the surface step CH₂C(CH)N* + O* → CHC(CH)N* + OH* on the (111) face of molybdenum was studied in rev-vdW-DF2, where its length of the breaking C-H bond in the transition state equals 1.40 Å, its transition-state H–O distance for the bond being formed equals 1.30 Å, its ν_imag of the transition state (magnitude, slab frozen) equals 1583 cm-1, its transition-state net Bader charge of the adsorbate equals -2.74 e and its ZPVE correction to the forward barrier height equals -0.15 eV.

the reaction cyclo[C(C(CH2)(CH3))CHCHC(CH3)CHCH]* + O* → cyclo[C(C(CH2)2)CHCHC(CH3)CHCH]* + OH* on Ru(10-15) was studied in rev-vdW-DF2, where its length of the breaking C-H bond in the transition state equals 1.46 Å, its transition-state H–O distance for the bond being formed equals 1.21 Å, its ν_imag of the transition state (magnitude, slab frozen) equals 1531 cm-1, its transition-state net Bader charge of the adsorbate equals -1.18 e and its ZPVE correction to the forward barrier height equals -0.18 eV.

Within rev-vdW-DF2, the bond scission of adsorbed CF₃CHO that gives CF₃CO* and H* on rhodium (111) is found to have a length of the breaking C-H bond in the transition state of 1.38 Å, a ν_imag of the transition state (magnitude, slab frozen) of 125 cm-1, a transition-state net Bader charge of the adsorbate of -0.53 e and a ZPVE correction to the forward barrier height of -0.13 eV.